- MoOCp adsorbed on Mo(111): rev-vdW-DF2 Bader net charge Q_ads -1.28 e, adsorbate-induced work function change, one adsorbate per 1.2 nm² -0.15 eV, harmonic ν_max of the adsorbate 3101 1/cm
- NH3 on the (0001) face of low-quartz SiO2 bearing 9.7 geminal silanol groups per nm², molecular adsorption, coverage 0.70 nm⁻²: r2SCAN+rVV10 sum of the net atomic Bader charges over the adsorbate 0.09 e, adsorption-induced vacuum level shift -0.57 eV
- HfBr4/Ru(0001), clean surface, molecular adsorption, coverage 0.99 nm⁻²: r2SCAN+rVV10 sum of the net atomic Bader charges over the adsorbate -0.28 e, change in surface work function due to the adsorbate -0.79 eV